{"compound": "Rh(hfac)(CO)₂/H₂O thermal ALD process for Rh on Rh(100)", "system": "doses: 10 Pa for 2 s then 100 Pa for 10 s, with 5 s purges, hfac: hexafluoroacetylacetonate", "method": "a mean-field microkinetic model on RPBE//rev-vdW-DF2 (worse than guessing on published processes)", "remark": "this model missed its lab check; the model has no sink for the precursor's carbon, so any that stays limits growth; saturation is unsure, as dense layers rebuild the surface; no growth of Rh, with solid C favoured; that may be false, as this functional puts deposition too far uphill", "net growth per cycle (GPC) of Rh at 100 °C [atoms/nm²]": 0.00, "net growth per cycle (GPC) of Rh at 200 °C [atoms/nm²]": 0.019}